With r²SCAN, we obtain for AgAlCl4 (silver tetrachloroaluminate) (P-42c) a lowest zone-center optical phonon frequency (negative if imaginary) of 17.10 1/cm. With GGA-PBEsol, we obtain for Cd2SSe (P3m1) (+2.25% biaxial strain in the (0001) plane, other dimensions held) a lowest zone-center optical phonon frequency (negative if imaginary) of 40.30 1/cm. Calculations on HfWSe5 (I4mm) with PET-MAD-S 1.6 (machine-learned potential) yield a lowest zone-center optical phonon frequency (negative if imaginary) of -44.90 1/cm. With GGA-PBEsol, we obtain for tetragonal titanium hydride ((110)-plane biaxial strain: -0.5%) a lowest zone-center optical phonon frequency (negative if imaginary) of 1144 1/cm. Calculations on Al3AsSb2 (I-4m2) with PET-OMat-S (machine-learned potential) yield a lowest zone-center optical phonon frequency (negative if imaginary) of 63.74 1/cm. With LDA, we obtain for rock salt scandium arsenide (Fm-3m) ((001)-plane biaxial strain: +2%) a lowest zone-center optical phonon frequency (negative if imaginary) of 229.0 1/cm. Calculations on Ag2MgSiS4 (I-4) with BLYP yield a lowest zone-center optical phonon frequency (negative if imaginary) of 34.14 1/cm. Calculations on Ga3InSe4 (P3m1) with PET-OMat-S+D3(BJ) (machine-learned potential) yield a lowest zone-center optical phonon frequency (negative if imaginary) of 20.28 1/cm.